{"formula": "amorphous InGaZnO4 (a-InGaZnO4)", "case": "Zn atom (bonded to 4 O; to 5 O without the defect; 3.29 Å from the defect) at interstitial H (charge -1; as a hydroxyl; nearest metals Zn at 2.4 Å, Ga at 2.7 Å, In at 2.8 Å, In at 2.9 Å and Zn at 3.3 Å)", "xc": "r²SCAN", "remark": "such values missed their lab check; a learned potential made the glass; metals trap two of the electrons, and in HSE06 such forms are almost never as stable as charge +1; includes a lasting rearrangement of the glass", "⁶⁷Zn quadrupole coupling C_Q (eQV_zz/h) [MHz]": 42.5, "electric-field-gradient (EFG) asymmetry η": 0.21}